First-principles data

Compound; System; Functional; Remark; Quadrupole coupling C_Q of ¹¹⁵In [MHz]; Field-gradient asymmetry η
amorphous In-Zn oxide (In:Zn = 2:1); "In atom (bonded to 5 O; 3.69 Å from the defect) at an O vacancy holding two H (charge 0; as two H on metals; the missing O was bonded to 4 In; nearest metals In at 1.9 Å, In at 2.1 Å, In at 2.4 Å, In at 2.6 Å and In at 3.4 Å)"; DFT (r2SCAN); "such values missed their lab check, which had only other elements; a learned potential made the glass"; -194; 0.28